DFT results

formula & system & functional & remark & standard deviation of the initial-state Ga 1s core-level shift across atoms [eV] & lowest initial-state Ga 1s BE shift relative to the site average [eV] & initial-state E$_B$,max − ⟨E$_B$⟩ for the Ga 1s level of these atoms [eV] \\
\hline
amorphous InGaZnO$_4$ quenched at 270 K/ps & 24 Ga atoms, defect-free, quenched sample 4 & r2SCAN meta-GGA & not checked against measurements; a learned potential made the glass & 0.20 & -0.32 & 0.59 \\